Relaxed structures from a DFT study of P substituting for W at the coincidence interface of tetragonal WSi2(110) with N-terminated TiN(111)

They can include metastable forms and reference structures, such as a clean host or a free molecule. Learned potentials proposed many of the starting structures, and made any amorphous part.

A periodic cell (N36PSi52Ti27W25), relaxed in r2SCAN with the first 30 atoms held:
141
Lattice="9.0291 0 0 4.4596 7.8509 0 0.211 0.8546 23.8092" pbc="T T T"
Ti 1.488 0.871 19.346
Ti 7.527 0.857 19.289
Ti 6.018 3.502 19.304
Ti 9.008 3.496 19.255
Ti 4.458 6.132 19.273
Ti 7.488 6.1 19.286
Ti 10.525 6.139 19.298
Ti 4.536 0.872 19.383
Ti 3.003 3.52 19.427
N 1.38 2.684 20.333
N 7.472 7.735 20.333
N 4.603 2.68 20.39
N 3.004 5.223 20.354
N 8.992 5.24 20.44
N 4.514 7.879 20.362
N 10.48 7.886 20.368
N 7.53 2.649 20.507
N 6.009 5.255 20.503
W 7.517 4.397 21.996
Si 5.136 3.008 22.128
Si 9.947 2.996 22.067
Si 9.708 5.662 22.109
Si 7.502 7.181 22.072
Si 7.518 1.8 22.158
Si 5.261 5.669 22.156
W 2.986 4.462 22.406
W 5.163 8.274 22.364
W 9.798 8.267 22.392
Si 12.005 7.001 22.517
Si 2.984 1.752 22.559
Si 8.39 4.151 0.6
Si 6.184 0.255 0.744
W 8.429 1.556 0.727
Si 1.641 2.881 0.738
Si 6.195 2.873 0.659
Si 3.913 4.158 0.748
W 6.153 5.465 0.726
Si 8.412 6.761 0.734
Si 1.658 0.231 0.811
W 3.939 1.559 0.8
W 10.652 5.47 0.806
Si 3.9 6.793 0.784
Si 2.823 0.897 3.017
Si 7.335 0.901 2.983
Si 5.057 2.197 3.017
Si 9.552 2.194 2.992
W 2.789 3.499 3.021
W 7.302 3.505 2.999
Si 5.054 4.818 2.979
Si 9.551 4.811 3.005
Si 7.275 6.107 2.986
Si 11.778 6.108 3.01
W 5.017 7.428 3.022
W 9.53 7.435 3.024
Si 1.685 0.222 5.276
Si 6.197 0.218 5.266
W 3.938 1.543 5.284
W 8.455 1.527 5.27
Si 1.681 2.845 5.273
Si 6.198 2.848 5.264
Si 3.909 4.144 5.256
Si 8.424 4.141 5.261
W 10.687 5.449 5.285
W 6.165 5.463 5.267
Si 3.906 6.768 5.27
Si 8.43 6.775 5.255
Si 7.334 0.87 7.54
Si 9.577 2.172 7.525
W 7.325 3.466 7.518
Si 5.049 4.785 7.515
Si 7.32 6.097 7.487
W 5.028 7.425 7.538
W 9.544 7.411 7.528
Si 2.839 0.881 7.561
Si 5.065 2.17 7.567
W 2.796 3.481 7.571
Si 9.56 4.809 7.558
Si 11.809 6.111 7.565
W 6.172 5.373 9.636
Si 10.586 3.07 9.734
Si 6.269 7.793 9.704
W 3.975 1.458 9.841
W 8.462 1.529 9.78
Si 6.239 2.794 9.801
Si 3.927 4.139 9.844
W 10.685 5.511 9.812
Si 8.46 6.701 9.834
Si 10.67 8.074 9.776
Si 8.364 4.133 9.856
Si 3.924 6.778 9.852
P 1.698 1.47 11.248
Si 5.34 4.878 11.794
W 3.041 3.506 12.142
Si 8.125 1.292 12.206
Si 4.417 0.827 12.283
Si 10.391 6.017 12.268
N 10.294 7.739 12.958
N 4.523 2.42 13.216
N 11.838 5.343 13.214
N 7.562 2.526 13.295
N 5.965 5.247 13.323
N 9.106 5.309 13.297
N 7.592 7.953 13.308
N 13.379 8.012 13.288
N 1.521 2.721 13.472
Ti 7.585 4.351 14.211
Ti 4.409 4.345 14.348
Ti 6.001 7.079 14.274
Ti 12.053 6.991 14.427
Ti 2.985 1.792 14.466
Ti 6.003 1.816 14.469
Ti 9.161 1.845 14.518
Ti 10.491 4.374 14.503
Ti 8.927 6.973 14.512
N 7.504 0.88 15.641
N 6.002 3.499 15.581
N 4.467 6.142 15.568
N 7.461 6.115 15.578
N 1.529 0.86 15.661
N 4.531 0.89 15.692
N 3.027 3.525 15.68
N 8.977 3.55 15.663
N 10.507 6.157 15.676
Ti 6.008 5.252 16.762
Ti 8.966 5.26 16.838
Ti 7.471 7.888 16.844
Ti 1.52 2.643 16.888
Ti 4.496 2.625 16.889
Ti 7.52 2.631 16.853
Ti 2.98 5.275 16.879
Ti 4.439 7.881 16.866
Ti 10.507 7.863 16.903
N 5.981 6.975 18.033
N 3.021 1.767 18.113
N 6.02 1.776 18.076
N 9.027 1.764 18.066
N 4.507 4.377 18.063
N 7.477 4.381 18.052
N 10.511 4.388 18.073
N 8.976 6.99 18.067
N 12.005 6.996 18.102

A slab (N36PSi52Ti27W25), relaxed in r2SCAN with the first 30 atoms held:
141
Lattice="9.0291 0 0 4.4596 7.8509 0 0 0 35.81" pbc="T T F"
Ti 9.008 3.496 12.332
Ti 1.488 0.871 12.423
Ti 7.527 0.857 12.367
Ti 6.018 3.502 12.382
Ti 4.458 6.132 12.35
Ti 7.488 6.1 12.364
Ti 10.525 6.139 12.375
Ti 4.536 0.872 12.461
Ti 3.003 3.52 12.505
N 0.054 0.028 13.44
N 6.02 0.035 13.446
N 10.409 2.684 13.41
N 3.004 5.223 13.431
N 7.472 7.735 13.411
N 4.603 2.68 13.467
N 8.992 5.24 13.517
N 7.53 2.649 13.585
N 6.009 5.255 13.58
Si 9.947 2.996 15.145
W 7.517 4.397 15.073
Si 7.518 1.8 15.235
Si 5.136 3.008 15.206
Si 5.261 5.669 15.233
Si 9.708 5.662 15.187
Si 7.502 7.181 15.15
W 0.703 0.423 15.442
W 5.338 0.416 15.47
W 2.986 4.462 15.484
Si 2.984 1.752 15.637
Si 12.005 7.001 15.594
N 0.004 0.006 6.504
N 3.015 0.007 6.503
N 6.024 0.007 6.506
N 1.492 2.623 6.503
N 4.501 2.624 6.509
N 7.509 2.622 6.502
N 2.978 5.239 6.507
N 5.985 5.24 6.502
N 8.997 5.241 6.5
Ti 6.004 1.746 7.249
Ti 9.016 1.747 7.241
Ti 4.481 4.364 7.25
Ti 7.492 4.364 7.228
Ti 10.502 4.364 7.243
Ti 5.968 6.983 7.241
Ti 8.979 6.983 7.241
Ti 11.988 6.981 7.25
Ti 2.996 1.747 7.251
N 1.523 0.889 8.785
N 4.514 0.888 8.792
N 7.529 0.887 8.778
N 2.999 3.492 8.793
N 6.004 3.5 8.792
N 9.022 3.5 8.787
N 4.487 6.113 8.779
N 7.495 6.121 8.787
N 10.5 6.115 8.782
Ti 0.012 0.014 9.908
Ti 3.028 0.015 9.899
Ti 6.038 0.016 9.918
Ti 1.509 2.629 9.9
Ti 4.509 2.627 9.926
Ti 7.519 2.622 9.881
Ti 2.988 5.245 9.92
Ti 5.99 5.25 9.879
Ti 9.018 5.254 9.875
N 6.025 1.76 11.137
N 9.027 1.759 11.118
N 4.503 4.373 11.138
N 7.501 4.371 11.124
N 10.514 4.375 11.126
N 5.984 6.986 11.118
N 8.995 6.986 11.127
N 3.016 1.759 11.155
N 12.002 6.991 11.154
Si 8.592 5.016 17.494
Si 6.386 1.118 17.64
W 8.629 2.419 17.62
Si 6.395 3.736 17.561
Si 10.87 3.745 17.634
Si 4.115 5.023 17.645
W 6.354 6.33 17.621
Si 8.614 7.624 17.631
Si 1.859 1.097 17.708
W 4.14 2.424 17.694
W 10.855 6.334 17.701
Si 13.129 7.656 17.678
W 0.75 0.45 19.925
W 5.263 0.454 19.926
Si 3.015 1.768 19.919
Si 7.525 1.772 19.887
Si 5.252 3.068 19.919
Si 9.745 3.067 19.895
W 2.982 4.37 19.924
W 7.495 4.376 19.899
Si 5.247 5.69 19.884
Si 9.74 5.682 19.905
Si 7.471 6.98 19.891
Si 11.972 6.982 19.909
Si 1.874 1.103 22.178
Si 6.38 1.098 22.192
W 4.128 2.416 22.19
W 8.633 2.418 22.18
Si 6.38 3.725 22.164
Si 10.894 3.724 22.178
Si 4.097 5.024 22.166
Si 8.608 5.025 22.176
W 6.358 6.335 22.179
W 10.867 6.334 22.18
Si 13.116 7.65 22.179
Si 8.612 7.653 22.175
W 0.741 0.457 24.423
Si 9.753 3.059 24.433
Si 5.225 5.686 24.409
Si 7.479 7.008 24.45
W 5.275 0.445 24.457
Si 3.007 1.743 24.466
Si 7.51 1.768 24.463
Si 5.241 3.05 24.478
W 2.979 4.369 24.451
W 7.494 4.366 24.467
Si 9.774 5.7 24.455
Si 11.992 6.99 24.463
Si 8.555 5.17 26.571
W 6.308 6.385 26.599
Si 6.5 1.012 26.728
Si 1.841 1.075 26.739
W 4.121 2.429 26.661
W 8.668 2.423 26.669
Si 10.917 3.536 26.664
Si 4.129 5.108 26.691
W 10.854 6.293 26.71
Si 13.154 7.701 26.733
Si 6.278 3.789 26.782
Si 8.549 7.741 26.875
P 3.089 4.291 28.552
W 9.651 4.485 28.577
Si 5.416 1.652 28.748
Si 7.512 5.803 28.676
Si 7.476 3.115 28.793
Si 9.665 7.039 28.949

A slab (N36PSi52Ti27W25), relaxed in r2SCAN with the first 30 atoms held:
141
Lattice="9.0291 0 0 4.4596 7.8509 0 0 0 35.81" pbc="T T F"
Ti 9.008 3.496 12.332
Ti 1.488 0.871 12.423
Ti 7.527 0.857 12.367
Ti 6.018 3.502 12.382
Ti 4.458 6.132 12.35
Ti 7.488 6.1 12.364
Ti 10.525 6.139 12.375
Ti 4.536 0.872 12.461
Ti 3.003 3.52 12.505
N 0.054 0.028 13.44
N 6.02 0.035 13.446
N 10.409 2.684 13.41
N 3.004 5.223 13.431
N 7.472 7.735 13.411
N 4.603 2.68 13.467
N 8.992 5.24 13.517
N 7.53 2.649 13.585
N 6.009 5.255 13.58
Si 9.947 2.996 15.145
W 7.517 4.397 15.073
Si 7.518 1.8 15.235
Si 5.136 3.008 15.206
Si 5.261 5.669 15.233
Si 9.708 5.662 15.187
Si 7.502 7.181 15.15
W 0.703 0.423 15.442
W 5.338 0.416 15.47
W 2.986 4.462 15.484
Si 2.984 1.752 15.637
Si 12.005 7.001 15.594
N 0.004 0.006 6.504
N 3.015 0.007 6.503
N 6.024 0.007 6.507
N 1.492 2.623 6.503
N 4.501 2.624 6.509
N 7.509 2.622 6.502
N 2.978 5.239 6.507
N 5.986 5.24 6.502
N 8.998 5.24 6.5
Ti 6.004 1.746 7.249
Ti 9.017 1.747 7.241
Ti 4.481 4.364 7.25
Ti 7.492 4.364 7.228
Ti 10.503 4.364 7.243
Ti 5.969 6.983 7.241
Ti 8.979 6.983 7.242
Ti 11.989 6.981 7.25
Ti 2.997 1.747 7.251
N 1.523 0.889 8.785
N 4.514 0.888 8.792
N 7.529 0.887 8.779
N 2.999 3.492 8.793
N 6.004 3.5 8.792
N 9.022 3.5 8.787
N 4.487 6.113 8.779
N 7.495 6.121 8.787
N 10.5 6.115 8.782
Ti 0.012 0.014 9.907
Ti 3.028 0.015 9.899
Ti 6.038 0.016 9.918
Ti 1.509 2.629 9.9
Ti 4.509 2.627 9.926
Ti 7.519 2.622 9.881
Ti 2.988 5.245 9.92
Ti 5.99 5.25 9.88
Ti 9.018 5.254 9.875
N 6.025 1.76 11.137
N 9.027 1.759 11.118
N 4.503 4.373 11.138
N 7.501 4.371 11.124
N 10.514 4.376 11.126
N 5.984 6.986 11.118
N 8.995 6.986 11.127
N 3.016 1.759 11.156
N 12.002 6.991 11.154
Si 8.595 5.016 17.495
Si 6.388 1.118 17.64
W 8.632 2.418 17.615
Si 6.396 3.736 17.563
Si 10.871 3.744 17.635
Si 4.117 5.022 17.645
W 6.356 6.33 17.617
Si 8.616 7.623 17.631
Si 1.862 1.096 17.709
W 4.142 2.422 17.691
W 10.856 6.334 17.699
Si 13.13 7.655 17.68
W 0.752 0.448 19.921
W 5.266 0.454 19.919
Si 3.017 1.766 19.92
Si 7.53 1.77 19.887
Si 5.254 3.069 19.92
Si 9.748 3.065 19.897
W 2.985 4.369 19.916
W 7.499 4.375 19.892
Si 5.248 5.688 19.887
Si 9.745 5.682 19.911
Si 7.473 6.978 19.89
Si 11.975 6.981 19.914
Si 1.87 1.098 22.192
Si 6.391 1.099 22.179
W 4.131 2.416 22.179
W 8.638 2.41 22.17
Si 6.39 3.725 22.173
Si 10.892 3.72 22.17
Si 4.101 5.025 22.172
Si 8.614 5.021 22.18
W 6.358 6.335 22.162
W 10.871 6.333 22.18
Si 8.612 7.649 22.166
Si 13.119 7.647 22.187
W 5.27 0.44 24.419
W 0.762 0.457 24.427
Si 3.01 1.751 24.446
W 2.978 4.368 24.429
W 7.506 4.375 24.435
Si 5.242 5.7 24.426
Si 7.489 6.997 24.428
Si 7.533 1.76 24.487
Si 5.261 3.061 24.474
Si 9.75 3.063 24.453
Si 9.753 5.675 24.471
Si 11.996 6.983 24.507
Si 4.13 5.033 26.628
W 6.329 6.351 26.605
Si 6.322 1.015 26.68
W 4.157 2.422 26.667
W 8.661 2.398 26.71
Si 10.978 3.582 26.687
W 10.855 6.319 26.704
Si 8.587 7.679 26.745
Si 1.86 1.072 26.753
Si 6.428 3.762 26.82
Si 8.53 5.175 26.752
Si 13.157 7.701 26.918
P 9.656 4.248 28.475
Si 7.237 1.68 28.744
Si 5.154 5.841 28.722
W 3.108 4.504 28.778
Si 5.147 3.046 28.916
Si 11.921 7.003 28.986

A slab (N36Si52Ti27W26), relaxed in r2SCAN with the first 30 atoms held:
141
Lattice="9.0291 0 0 4.4596 7.8509 0 0 0 35.81" pbc="T T F"
Ti 9.008 3.496 12.332
Ti 1.488 0.871 12.423
Ti 7.527 0.857 12.367
Ti 6.018 3.502 12.382
Ti 4.458 6.132 12.35
Ti 7.488 6.1 12.364
Ti 10.525 6.139 12.375
Ti 4.536 0.872 12.461
Ti 3.003 3.52 12.505
N 0.054 0.028 13.44
N 6.02 0.035 13.446
N 10.409 2.684 13.41
N 3.004 5.223 13.431
N 7.472 7.735 13.411
N 4.603 2.68 13.467
N 8.992 5.24 13.517
N 7.53 2.649 13.585
N 6.009 5.255 13.58
Si 9.947 2.996 15.145
W 7.517 4.397 15.073
Si 7.518 1.8 15.235
Si 5.136 3.008 15.206
Si 5.261 5.669 15.233
Si 9.708 5.662 15.187
Si 7.502 7.181 15.15
W 0.703 0.423 15.442
W 5.338 0.416 15.47
W 2.986 4.462 15.484
Si 2.984 1.752 15.637
Si 12.005 7.001 15.594
N 0.003 0.006 6.504
N 3.014 0.007 6.503
N 6.023 0.007 6.507
N 1.491 2.623 6.503
N 4.5 2.623 6.509
N 7.508 2.622 6.502
N 2.977 5.239 6.507
N 5.984 5.239 6.502
N 8.996 5.24 6.5
Ti 6.002 1.746 7.249
Ti 9.015 1.747 7.241
Ti 4.479 4.364 7.25
Ti 7.49 4.364 7.228
Ti 10.501 4.363 7.243
Ti 5.967 6.982 7.241
Ti 8.978 6.982 7.241
Ti 11.987 6.98 7.25
Ti 2.995 1.747 7.251
N 1.522 0.889 8.785
N 4.513 0.888 8.792
N 7.528 0.887 8.778
N 2.999 3.492 8.793
N 6.003 3.499 8.792
N 9.021 3.5 8.787
N 4.486 6.113 8.779
N 7.495 6.121 8.787
N 10.5 6.115 8.782
Ti 0.011 0.014 9.908
Ti 3.028 0.015 9.899
Ti 6.038 0.016 9.918
Ti 1.509 2.629 9.9
Ti 4.508 2.627 9.926
Ti 7.519 2.621 9.881
Ti 2.988 5.245 9.92
Ti 5.99 5.25 9.88
Ti 9.017 5.254 9.875
N 6.024 1.76 11.137
N 9.026 1.759 11.118
N 4.502 4.373 11.138
N 7.501 4.371 11.124
N 10.514 4.375 11.126
N 5.984 6.985 11.118
N 8.995 6.986 11.127
N 3.016 1.759 11.155
N 12.002 6.991 11.154
Si 8.591 5.017 17.494
Si 6.384 1.12 17.64
W 8.627 2.42 17.618
Si 6.394 3.738 17.563
Si 10.868 3.747 17.635
Si 4.113 5.024 17.645
W 6.352 6.332 17.62
Si 8.613 7.626 17.632
Si 1.859 1.099 17.707
W 4.138 2.425 17.692
W 10.853 6.336 17.7
Si 13.127 7.658 17.678
W 0.748 0.453 19.921
W 5.26 0.459 19.925
Si 3.013 1.771 19.92
Si 7.525 1.776 19.888
Si 5.248 3.071 19.921
Si 9.741 3.068 19.897
W 2.978 4.372 19.921
W 7.494 4.379 19.897
Si 5.244 5.691 19.883
Si 9.738 5.685 19.904
Si 7.469 6.982 19.889
Si 11.969 6.984 19.91
Si 1.865 1.105 22.184
Si 6.383 1.107 22.183
W 4.125 2.421 22.193
W 8.629 2.417 22.184
Si 6.382 3.727 22.169
Si 10.883 3.725 22.171
Si 4.091 5.026 22.17
Si 8.603 5.023 22.185
W 6.353 6.339 22.165
W 10.863 6.34 22.18
Si 8.61 7.657 22.174
Si 13.116 7.657 22.171
W 0.743 0.459 24.423
W 2.96 4.375 24.443
Si 5.249 5.696 24.402
Si 7.478 7.008 24.419
Si 11.99 7.006 24.423
W 5.263 0.448 24.454
Si 2.988 1.761 24.457
Si 7.515 1.764 24.519
Si 5.248 3.068 24.485
Si 9.743 3.058 24.468
W 7.51 4.38 24.454
Si 9.744 5.681 24.456
Si 4.159 5.085 26.548
W 6.317 6.363 26.598
Si 1.839 1.061 26.736
W 4.101 2.441 26.698
W 8.612 2.375 26.732
Si 8.447 5.051 26.75
W 10.873 6.293 26.704
Si 8.575 7.675 26.738
Si 6.298 1.051 26.838
Si 10.872 3.542 26.786
Si 13.121 7.671 26.804
Si 6.368 3.765 26.9
W 10.045 4.969 28.642
W 3.423 4.227 28.695
Si 5.067 6.077 28.759
Si 7.457 1.593 28.902
Si 5.349 2.724 29.027
Si 11.736 6.898 29.088

A slab (N36PSi52Ti27W25), relaxed in r2SCAN with the first 30 atoms held:
141
Lattice="9.0291 0 0 4.4596 7.8509 0 0 0 35.81" pbc="T T F"
Ti 9.008 3.496 12.332
Ti 1.488 0.871 12.423
Ti 7.527 0.857 12.367
Ti 6.018 3.502 12.382
Ti 4.458 6.132 12.35
Ti 7.488 6.1 12.364
Ti 10.525 6.139 12.375
Ti 4.536 0.872 12.461
Ti 3.003 3.52 12.505
N 0.054 0.028 13.44
N 6.02 0.035 13.446
N 10.409 2.684 13.41
N 3.004 5.223 13.431
N 7.472 7.735 13.411
N 4.603 2.68 13.467
N 8.992 5.24 13.517
N 7.53 2.649 13.585
N 6.009 5.255 13.58
Si 9.947 2.996 15.145
W 7.517 4.397 15.073
Si 7.518 1.8 15.235
Si 5.136 3.008 15.206
Si 5.261 5.669 15.233
Si 9.708 5.662 15.187
Si 7.502 7.181 15.15
W 0.703 0.423 15.442
W 5.338 0.416 15.47
W 2.986 4.462 15.484
Si 2.984 1.752 15.637
Si 12.005 7.001 15.594
N 0.004 0.006 6.504
N 3.015 0.007 6.503
N 6.024 0.007 6.506
N 1.493 2.624 6.503
N 4.502 2.624 6.509
N 7.51 2.622 6.502
N 2.978 5.24 6.507
N 5.986 5.24 6.502
N 8.998 5.241 6.499
Ti 6.004 1.746 7.249
Ti 9.017 1.747 7.241
Ti 4.481 4.364 7.25
Ti 7.492 4.364 7.228
Ti 10.503 4.364 7.243
Ti 5.969 6.983 7.241
Ti 8.979 6.983 7.241
Ti 11.989 6.981 7.25
Ti 2.997 1.747 7.251
N 1.523 0.889 8.785
N 4.514 0.888 8.792
N 7.529 0.887 8.778
N 2.999 3.493 8.793
N 6.004 3.5 8.792
N 9.022 3.501 8.786
N 4.487 6.113 8.779
N 7.495 6.121 8.787
N 10.5 6.115 8.782
Ti 0.012 0.014 9.907
Ti 3.028 0.015 9.899
Ti 6.038 0.016 9.918
Ti 1.51 2.629 9.9
Ti 4.509 2.627 9.926
Ti 7.519 2.622 9.881
Ti 2.988 5.245 9.92
Ti 5.99 5.25 9.879
Ti 9.018 5.254 9.875
N 6.025 1.76 11.137
N 9.027 1.759 11.118
N 4.503 4.373 11.138
N 7.501 4.371 11.124
N 10.514 4.376 11.126
N 5.984 6.986 11.118
N 8.995 6.986 11.127
N 3.016 1.759 11.155
N 12.002 6.991 11.154
Si 8.595 5.014 17.496
Si 6.388 1.117 17.64
W 8.632 2.417 17.615
Si 6.396 3.735 17.564
Si 10.871 3.743 17.636
Si 4.117 5.021 17.646
W 6.356 6.329 17.615
Si 8.615 7.621 17.631
Si 1.862 1.095 17.709
W 4.142 2.422 17.69
W 10.856 6.333 17.698
Si 13.13 7.653 17.681
W 0.751 0.448 19.919
W 5.264 0.453 19.917
Si 3.015 1.765 19.921
Si 7.53 1.768 19.886
Si 5.253 3.068 19.919
Si 9.749 3.064 19.897
W 2.985 4.368 19.917
W 7.5 4.373 19.89
Si 5.248 5.687 19.891
Si 9.744 5.68 19.91
Si 7.472 6.976 19.891
Si 11.976 6.979 19.913
Si 1.873 1.094 22.19
Si 6.388 1.097 22.172
W 4.131 2.413 22.177
W 8.639 2.411 22.172
Si 6.388 3.723 22.166
Si 10.894 3.724 22.175
Si 4.099 5.023 22.186
Si 8.615 5.021 22.183
W 6.357 6.331 22.16
W 10.87 6.335 22.175
Si 8.61 7.646 22.17
Si 13.119 7.644 22.184
W 0.764 0.436 24.42
W 5.256 0.444 24.417
W 2.979 4.37 24.437
W 7.509 4.379 24.432
Si 5.256 5.689 24.446
Si 7.494 6.985 24.44
Si 7.523 1.742 24.462
Si 2.996 1.77 24.453
Si 9.77 3.049 24.45
Si 5.257 3.076 24.468
Si 9.752 5.682 24.475
Si 11.99 6.988 24.493
W 8.603 2.335 26.646
Si 4.109 5.092 26.639
Si 4.048 0.014 26.704
Si 1.818 1.113 26.729
Si 6.318 1.064 26.666
W 4.14 2.472 26.662
Si 8.718 4.807 26.686
W 10.885 6.294 26.68
W 6.378 6.36 26.658
Si 6.427 3.737 26.802
Si 10.911 3.658 26.883
Si 13.158 7.63 26.879
P 8.642 6.337 28.281
Si 7.375 1.589 28.751
W 3.268 4.467 28.834
Si 5.184 5.834 28.752
Si 5.217 2.909 28.922
Si 11.935 6.943 28.991

A slab (N36PSi52Ti27W25), relaxed in r2SCAN with the first 30 atoms held:
141
Lattice="9.0291 0 0 4.4596 7.8509 0 0 0 35.81" pbc="T T F"
Ti 9.008 3.496 12.332
Ti 1.488 0.871 12.423
Ti 7.527 0.857 12.367
Ti 6.018 3.502 12.382
Ti 4.458 6.132 12.35
Ti 7.488 6.1 12.364
Ti 10.525 6.139 12.375
Ti 4.536 0.872 12.461
Ti 3.003 3.52 12.505
N 0.054 0.028 13.44
N 6.02 0.035 13.446
N 10.409 2.684 13.41
N 3.004 5.223 13.431
N 7.472 7.735 13.411
N 4.603 2.68 13.467
N 8.992 5.24 13.517
N 7.53 2.649 13.585
N 6.009 5.255 13.58
Si 9.947 2.996 15.145
W 7.517 4.397 15.073
Si 7.518 1.8 15.235
Si 5.136 3.008 15.206
Si 5.261 5.669 15.233
Si 9.708 5.662 15.187
Si 7.502 7.181 15.15
W 0.703 0.423 15.442
W 5.338 0.416 15.47
W 2.986 4.462 15.484
Si 2.984 1.752 15.637
Si 12.005 7.001 15.594
N 0.003 0.006 6.504
N 3.014 0.007 6.503
N 6.023 0.007 6.506
N 1.492 2.623 6.503
N 4.501 2.624 6.509
N 7.508 2.622 6.502
N 2.977 5.24 6.507
N 5.985 5.24 6.502
N 8.997 5.241 6.499
Ti 6.003 1.746 7.249
Ti 9.016 1.747 7.241
Ti 4.48 4.364 7.25
Ti 7.491 4.364 7.228
Ti 10.502 4.364 7.242
Ti 5.968 6.983 7.241
Ti 8.978 6.983 7.241
Ti 11.988 6.981 7.249
Ti 2.996 1.747 7.251
N 1.522 0.889 8.785
N 4.513 0.888 8.792
N 7.528 0.887 8.778
N 2.999 3.493 8.793
N 6.003 3.5 8.792
N 9.021 3.5 8.786
N 4.487 6.113 8.779
N 7.495 6.121 8.787
N 10.5 6.115 8.782
Ti 0.012 0.014 9.907
Ti 3.028 0.015 9.899
Ti 6.038 0.016 9.918
Ti 1.509 2.629 9.9
Ti 4.508 2.627 9.926
Ti 7.519 2.621 9.881
Ti 2.988 5.245 9.919
Ti 5.99 5.25 9.879
Ti 9.018 5.254 9.875
N 6.025 1.76 11.137
N 9.026 1.759 11.118
N 4.503 4.373 11.138
N 7.501 4.371 11.124
N 10.514 4.376 11.126
N 5.984 6.986 11.118
N 8.995 6.986 11.127
N 3.016 1.759 11.155
N 12.002 6.991 11.154
Si 8.595 5.019 17.496
Si 6.387 1.122 17.64
W 8.631 2.422 17.614
Si 6.396 3.739 17.564
Si 10.87 3.747 17.635
Si 4.117 5.025 17.646
W 6.355 6.333 17.616
Si 8.614 7.626 17.633
Si 1.862 1.099 17.71
W 4.141 2.426 17.689
W 10.856 6.336 17.698
Si 13.129 7.657 17.681
W 0.751 0.455 19.92
W 5.263 0.457 19.916
Si 3.015 1.771 19.921
Si 7.528 1.775 19.887
Si 5.255 3.075 19.922
Si 9.749 3.072 19.896
W 2.985 4.375 19.915
W 7.499 4.379 19.892
Si 5.248 5.694 19.891
Si 9.743 5.686 19.914
Si 7.472 6.984 19.894
Si 11.975 6.986 19.914
Si 1.871 1.106 22.195
Si 6.389 1.105 22.171
W 4.13 2.424 22.173
W 8.636 2.417 22.163
Si 6.389 3.735 22.185
Si 10.89 3.728 22.175
Si 4.103 5.034 22.175
Si 8.61 5.029 22.185
W 6.357 6.342 22.163
W 10.869 6.34 22.177
Si 8.608 7.654 22.177
Si 13.118 7.654 22.185
W 0.766 0.461 24.415
W 5.262 0.456 24.41
Si 3.001 1.764 24.447
W 2.981 4.38 24.416
W 7.502 4.384 24.437
Si 5.246 5.711 24.447
Si 7.517 1.759 24.454
Si 5.256 3.065 24.475
Si 9.747 3.081 24.452
Si 9.751 5.684 24.479
Si 7.489 6.993 24.456
Si 12.001 7.007 24.498
Si 4.108 5.037 26.64
W 6.344 6.335 26.642
Si 1.857 1.09 26.72
Si 6.357 1.073 26.739
W 4.137 2.418 26.664
W 8.647 2.386 26.654
Si 10.876 3.69 26.705
W 10.893 6.373 26.666
Si 8.618 7.673 26.717
Si 6.413 3.761 26.788
Si 8.622 5.141 26.98
Si 13.162 7.735 26.977
W 2.95 4.474 28.748
Si 5.041 5.908 28.73
Si 5.106 3.182 28.834
P 9.271 3.832 28.779
Si 7.421 2.388 28.909
Si 11.887 6.961 28.986
